Simulation summary

| Crystal | Theory | Remark | Result |
|---|---|---|---|
| Al0.5Ga0.5As0.25Sb0.75/InP on InP(001) | HSE06+SOC | - | conduction band step from Al$_{0.5}$Ga$_{0.5}$As$_{0.25}$Sb$_{0.75}$ to InP -0.664 eV; valence band step from InP to Al$_{0.5}$Ga$_{0.5}$As$_{0.25}$Sb$_{0.75}$ 0.863 eV; theoretical band gap E$_{g}$ of Al$_{0.5}$Ga$_{0.5}$As$_{0.25}$Sb$_{0.75}$ 1.19 eV; theoretical band gap E$_{g}$ of InP 1.38 eV |
| In$_{x}$Ga$_{1-x}$Sb (x = 0.1875)–In$_{x}$Al$_{1-x}$As (x = 0.25) heterointerface, pseudomorphic on In$_{0.725}$Ga$_{0.275}$As(110) | HSE06+SOC | - | conduction band step from In$_{0.1875}$Ga$_{0.8125}$Sb to In$_{0.25}$Al$_{0.75}$As -0.0854 eV; valence band step from In$_{0.25}$Al$_{0.75}$As to In$_{0.1875}$Ga$_{0.8125}$Sb 1.14 eV; theoretical band gap E$_{g}$ of In$_{0.1875}$Ga$_{0.8125}$Sb 0.361 eV; theoretical band gap E$_{g}$ of In$_{0.25}$Al$_{0.75}$As 1.42 eV |
| In$_{x}$Ga$_{1-x}$As (x = 0.875)–In$_{x}$Al$_{1-x}$As (x = 0.5625) heterointerface, pseudomorphic on GaSb(001) | HSE06+SOC | - | conduction band step from In$_{0.875}$Ga$_{0.125}$As to In$_{0.5625}$Al$_{0.4375}$As 0.544 eV; valence band step from In$_{0.5625}$Al$_{0.4375}$As to In$_{0.875}$Ga$_{0.125}$As 0.125 eV; theoretical band gap E$_{g}$ of In$_{0.875}$Ga$_{0.125}$As 0.218 eV; theoretical band gap E$_{g}$ of In$_{0.5625}$Al$_{0.4375}$As 0.887 eV |
| AgTaO$_{3}$–NaTaO$_{3}$ heterointerface, pseudomorphic on LSAT(001) | a dielectric-dependent hybrid+SOC | this method failed a lab check: barrier for electrons | conduction band step from AgTaO$_{3}$ to NaTaO$_{3}$ 0.310 eV |
| InAs–Al$_{0.875}$Ga$_{0.125}$As$_{0.4375}$Sb$_{0.5625}$ heterointerface, pseudomorphic on InP(001) | HSE06+SOC | - | conduction band step from InAs to Al$_{0.875}$Ga$_{0.125}$As$_{0.4375}$Sb$_{0.5625}$ 1.13 eV; valence band step from Al$_{0.875}$Ga$_{0.125}$As$_{0.4375}$Sb$_{0.5625}$ to InAs 0.0279 eV; theoretical band gap E$_{g}$ of InAs 0.319 eV; theoretical band gap E$_{g}$ of Al$_{0.875}$Ga$_{0.125}$As$_{0.4375}$Sb$_{0.5625}$ 1.48 eV |
| Si$_{1-x}$Ge$_{x}$ (x = 0.9375)–Si$_{0.3125}$Ge$_{0.5625}$Sn$_{0.125}$ heterointerface, pseudomorphic on Si$_{0.375}$Ge$_{0.625}$(001) | HSE06+SOC | - | conduction band step from Si$_{0.0625}$Ge$_{0.9375}$ to Si$_{0.3125}$Ge$_{0.5625}$Sn$_{0.125}$ -0.147 eV; valence band step from Si$_{0.3125}$Ge$_{0.5625}$Sn$_{0.125}$ to Si$_{0.0625}$Ge$_{0.9375}$ -0.0134 eV; theoretical band gap E$_{g}$ of Si$_{0.0625}$Ge$_{0.9375}$ 0.769 eV; theoretical band gap E$_{g}$ of Si$_{0.3125}$Ge$_{0.5625}$Sn$_{0.125}$ 0.609 eV |
| Ca$_{x}$Pb$_{1-x}$TiO$_{3}$ (x = 0.5)–NaSbO$_{3}$ heterointerface, pseudomorphic on Sr$_{0.5}$Ca$_{0.5}$GeO$_{3}$(001) | a dielectric-dependent hybrid+SOC | this method failed a lab check: barrier for electrons | conduction band step from Ca$_{0.5}$Pb$_{0.5}$TiO$_{3}$ to NaSbO$_{3}$ -0.636 eV |
| β-Ga2O3/β-AlGaO3 on β-Ga2O3(010) | a dielectric-dependent hybrid+SOC | - | conduction band step from β-Ga$_{2}$O$_{3}$ to β-AlGaO$_{3}$ 1.06 eV; theoretical band gap E$_{g}$ of β-Ga$_{2}$O$_{3}$ 5.04 eV; theoretical band gap E$_{g}$ of β-AlGaO$_{3}$ 6.12 eV |